Computed values

crystal & space group & case & theory & remark & result \\
\hline
Cu5As & Cmmm & on the lattice of Fe5As & HSE06 & doubtful: it relaxed to a cell whose proportions differ from the given one's by over 8% & average DOS within approximately ±0.2 eV of the Fermi level 0.221 states/eV per atom \\
tetragonal AgLaZnIn2 & I-4m2, tetragonal & - & HISS+SOC & - & average DOS within approximately ±0.2 eV of the Fermi level 0.340 states/eV per atom \\
tetragonal TiZn & P4/mmm, tetragonal & - & optB88-vdW & - & average DOS within approximately ±0.2 eV of the Fermi level 1.121 states/eV per atom; average vF 3.060 10⁵ m/s; intraband plasma frequency ωp (isotropic average) 4.751 eV; intraband plasma frequency ωp (E ∥ ab) 5.126 eV; bare c-axis plasma frequency ωp,c 3.894 eV; ⟨ρλ⟩ (orientational average) 8.109 10⁻¹⁶ Ω m² \\
orthorhombic Ca2CoNiIn4 & Amm2, orthorhombic & lattice parameters set to Ca2NiAuIn4 values & LDA & - & average DOS within approximately ±0.2 eV of the Fermi level 0.725 states/eV per atom; spin polarisation near the Fermi level -19.12 %; largest single-site spin moment (m_max) 0.471 μB \\
orthorhombic ordered Sr0.5Ca0.5Ir2Ge2 & Cmmm, orthorhombic & under biaxial strain of +1% in the (001) plane & PBEsol+SOC & - & average DOS within approximately ±0.2 eV of the Fermi level 0.279 states/eV per atom \\
tetragonal PtAu2In & I-4m2, tetragonal & - & WC & - & average DOS within approximately ±0.2 eV of the Fermi level 0.330 states/eV per atom; average vF 8.876 10⁵ m/s \\
trigonal GeSiC & P3m1, trigonal & - & r2SCAN+SOC & - & average DOS within approximately ±0.2 eV of the Fermi level 0.173 states/eV per atom \\
tetragonal FeNiZn2 & P4/mmm, tetragonal & - & PBEsol & - & average DOS within approximately ±0.2 eV of the Fermi level 0.535 states/eV per atom; average vF 4.218 10⁵ m/s; spin polarisation near the Fermi level -38.99 %; Hill shear modulus 70.42 GPa; Young's modulus E in the Hill approximation 184.6 GPa; second-order elastic constant C11 280.2 GPa \\
orthorhombic PdSiGe & Pmn21, orthorhombic & - & HSE06 & - & average DOS within approximately ±0.2 eV of the Fermi level 0.259 states/eV per atom \\
orthorhombic Y3GaSe2 & Immm, orthorhombic & under biaxial strain of +2% in the (001) plane & HSE06 & - & average DOS within approximately ±0.2 eV of the Fermi level 0.170 states/eV per atom; E_strain 8.083 meV per atom; mean biaxial stress (tension positive) 2.575 GPa \\
Ta2C & R-3m & on the lattice of Hf2C & HSE06 & - & average DOS within approximately ±0.2 eV of the Fermi level 0.457 states/eV per atom; average vF 3.657 10⁵ m/s \\
tetragonal PdPt2Al3 & P4/mmm, tetragonal & lattice parameters set to PdNi2Al3 values & rev-vdW-DF2 & - & average DOS within approximately ±0.2 eV of the Fermi level 0.299 states/eV per atom \\
tetragonal MgAgAs & P4/nmm, tetragonal & - & rMS-RPBEl & - & average DOS within approximately ±0.2 eV of the Fermi level 0.067 states/eV per atom \\
trigonal Ca2AuZn6 & P-3m1, trigonal & - & r2SCAN & doubtful & average DOS within approximately ±0.2 eV of the Fermi level 0.420 states/eV per atom \\
tetragonal MgYZn2Ga & I-4m2, tetragonal & lattice parameters set to MgYZn2Pb values & LDA & - & average DOS within approximately ±0.2 eV of the Fermi level 0.513 states/eV per atom \\
MnSi4 & Im-3m & - & HSE06 & - & average DOS within approximately ±0.2 eV of the Fermi level 0.382 states/eV per atom; spin polarisation near the Fermi level 19.56 %; largest single-site spin moment (m_max) 2.664 μB \\
tetragonal IrNiSi4 & P4/mmm, tetragonal & - & AM05 & - & average DOS within approximately ±0.2 eV of the Fermi level 0.187 states/eV per atom \\
ZrGa & P4/mmm & - & r2SCAN & - & average DOS within approximately ±0.2 eV of the Fermi level 0.589 states/eV per atom; average vF 6.087 10⁵ m/s; intraband plasma frequency ωp (isotropic average) 5.963 eV; intraband plasma frequency ωp (E ∥ ab) 6.432 eV; bare c-axis plasma frequency ωp,c 4.890 eV; ⟨ρλ⟩ (orientational average) 9.577 10⁻¹⁶ Ω m² \\
BaOsO3 & Pm-3m & at 4 GPa & r2SCAN & - & average DOS within approximately ±0.2 eV of the Fermi level 0.793 states/eV per atom \\
hexagonal ordered Mg0.5Zn1.5Pd & P6/mmm, hexagonal & - & MGGAC & - & average DOS within approximately ±0.2 eV of the Fermi level 0.311 states/eV per atom \\
trigonal HfNbSe2Te2 & P-3m1, trigonal & - & r2SCAN+D3(BJ) & - & average DOS within approximately ±0.2 eV of the Fermi level 0.546 states/eV per atom \\
tetragonal Pt3Pd & I4/mmm, tetragonal & under biaxial strain of +1.5% in the (001) plane & PBEsol & - & average DOS within approximately ±0.2 eV of the Fermi level 1.769 states/eV per atom; average vF 3.056 10⁵ m/s; E_strain 4.109 meV per atom; mean biaxial stress (tension positive) 2.894 GPa \\
tetragonal ZrPd6Sb & P4/mmm, tetragonal & - & r2SCAN+SOC & - & average DOS within approximately ±0.2 eV of the Fermi level 0.458 states/eV per atom \\
hexagonal RhAl6Ge2 & P-62m, hexagonal & - & r2SCAN & - & average DOS within approximately ±0.2 eV of the Fermi level 0.177 states/eV per atom \\
AlSb & P63/mmc & +2% biaxial strain in the (0001) plane, other dimensions held & WC & - & average DOS within approximately ±0.2 eV of the Fermi level 0.401 states/eV per atom; average vF 8.071 10⁵ m/s \\
rhombohedral Pd3SeS5 & R3, rhombohedral & - & rVV10 & - & average DOS within approximately ±0.2 eV of the Fermi level 0.343 states/eV per atom; Hill shear modulus 29.46 GPa; Young's modulus E in the Hill approximation 75.77 GPa; second-order elastic constant C11 153.4 GPa; second-order elastic constant C12 55.04 GPa; second-order elastic constant C13 37.26 GPa \\
L12 TiCo3 & - & (110) biaxial strain, ε∥ = +2.4%, ε⊥ = 0 & WC & - & average DOS within approximately ±0.2 eV of the Fermi level 1.161 states/eV per atom; average vF 2.310 10⁵ m/s; spin polarisation near the Fermi level -78.25 %; largest single-site spin moment (m_max) 1.138 μB \\
tetragonal Ti2VSi2 & P4/mbm, tetragonal & uniaxial ε_[110] = +1%, ε⊥ = 0 & MS2 & - & average DOS within approximately ±0.2 eV of the Fermi level 0.525 states/eV per atom \\
orthorhombic Ca2PdCuN2 & Pmmm, orthorhombic & - & WC & - & average DOS within approximately ±0.2 eV of the Fermi level 0.338 states/eV per atom \\
BaPd2Si & R-3m & on the lattice of BaPd2Ga & BEEF-vdW & - & average DOS within approximately ±0.2 eV of the Fermi level 0.637 states/eV per atom; average vF 5.295 10⁵ m/s \\
trigonal Cu2Sn & P-3m1, trigonal & - & PBEsol+D3 & - & average DOS within approximately ±0.2 eV of the Fermi level 0.320 states/eV per atom \\
Ti3Mo5 & Fmmm & - & r2SCAN+SOC & - & average DOS within approximately ±0.2 eV of the Fermi level 1.069 states/eV per atom \\